Formula & Case & Method & Remark & ⁷¹Ga QCC (C_Q) [MHz] & Asymmetry η$_Q$ of the quadrupole coupling tensor \\
\hline
amorphous Ga-Zn oxide (Ga:Zn = 5:1) & Ga atom (bonded to 4 O; 3.04 Å from the defect) (the lower in coupling of 2 such) at an O vacancy holding two H (charge 0; as two H on metals; the missing O was bonded to 3 Ga; nearest metals Ga at 1.8 Å, Ga at 2.1 Å, Ga at 2.2 Å, Ga at 3.1 Å and Zn at 3.4 Å) & r2SCAN & such values missed their lab check; a learned potential made the glass; the sign means little, as η is near 1 & 9.8 & 0.95 \\